Simulation summary

orthorhombic Mo1 N1 (Pnma), argon trapped by the nitrogen vacancy, Ar with 6 Mo and 8 N neighbors
functional: r2SCAN
nearest Ar–Mo separation: 2.37 Å
nearest Ar–N separation: 2.79 Å
distance from Ar to the nearest ideal N lattice site (vacant): 0.14 Å